RhCl<sub>2</sub>* dissociation to RhCl* + Cl* on P/Rh(211) with 3.7 P atoms/nm², A = 1.07 nm² | optB88-vdW//rev-vdW-DF2 (remark: the same calculation in rev-vdW-DF2 missed its lab check on clean surfaces' barriers) | intrinsic activation energy of the surface step, from the adsorbed reactant 0.06 eV | reverse reaction barrier with respect to separately adsorbed products 0.50 eV | transition-state energy relative to that on the clean surface, both referenced to the gas phase 0.70 eV
the reaction HCOOH* → CHOH* + O* on Mo(321) precovered with 1.2 PhEt per nm², 1.67 nm² cell, PhEt: ethylbenzene | optB88-vdW//rev-vdW-DF2 (remark: the same calculation in rev-vdW-DF2 missed its lab check on clean surfaces' barriers) | intrinsic activation energy of the surface step, from the adsorbed reactant 0.32 eV | reverse reaction barrier with respect to separately adsorbed products 1.52 eV